LDA run on 2H-WSSe finished: volume = 18.3 Å³ per atom
PBEsol run on tetragonal V3PdCu3In intermetallic in P4mm, No. 99 finished: calculated band gap = 0.00 eV
PBE run on rhombohedral CuScF4 (copper scandium fluoride) in R-3m, No. 166 finished: volume = 12.3 Å³ per atom
LDA run on trigonal Ge2SiC in P3m1, No. 156, under 1 GPa pressure finished: volume = 15.3 Å³ per atom
PBE+SOC run on hexagonal ZnY6Ag intermetallic in P-6m2, No. 187 finished: volume = 27.4 Å³ per atom
PBE run on orthorhombic In2Ga2SeTe3 in Fmm2, No. 42, -1.5% biaxial strain parallel to (001) finished: calculated band gap = 0.00 eV
PET-OMAD-S (machine-learned potential) run on monoclinic Ge11Si in Cm, No. 8 finished: bulk modulus = 66 GPa
HSEsol run on HfGeTi2O8 in Pmm2 finished: calculated band gap = 3.83 eV
r2SCAN run on tetragonal rubidium tribromide in I4/mmm, No. 139 finished: density of states within about 0.2 eV of the Fermi level = 1.197 states/eV per atom, mean Fermi velocity = 3.050 10⁵ m/s
TPSS run on rhombohedral GePb2C2 in R3m, No. 160 (remark: doubtful: it includes the strain energy of another functional's geometry) finished: formation energy = 1.05 eV per atom
PBEsol run on Ga2Al2N3P in Pm finished: calculated band gap = 0.28 eV
BLYP run on tetragonal HgBa2CuO4 (mercury barium copper oxide) in P4/mmm, No. 123 finished: density of states within about 0.2 eV of the Fermi level = 0.095 states/eV per atom